First-principles data

WCoPt$_{2}$ (space group No. 139) / DFT (r2SCAN) / largest spin moment within a sphere 1.72 μB
FeAlF$_{6}$ (space group No. 163) / r2SCAN+U / largest spin moment within a sphere 4.13 μB